Q: What does PET-MAD, by classical dynamics give for orthorhombic Ba1 H3 Na1 in Pnma, orthorhombic (element: H, temperature: 600, vacancies: 2) (remark: the mean slope of a curved Arrhenius plot)?
A: The activation energy for H diffusion with 2% H vacancies from MD with a universal potential is 0.22 eV.